Computed values

## rock-salt lead monoselenide (Fm-3m, cubic), Te_Se
HSE06 results
remark: this method missed its lab check
only stable charge: 0.00 e

## cubic gold dialuminide (Fm-3m, cubic), freestanding 0.8 nm thick membrane with (100) surface orientation, made, thickness 5 atomic layers, two Al-terminated surfaces, T = 300 K, I ∥ [001]
RPBE on rescaled r2SCAN geometries results
remark: not checked against measurements
ballistic conductance per width: 10.3 G₀/nm
ballistic conductance per cross-sectional area: 0.984 ×10¹⁵ S/m²
ratio to the bulk's ballistic conductance per area: 1.35
ratio to the bulk's conductivity (at the same constant relaxation time): 1.00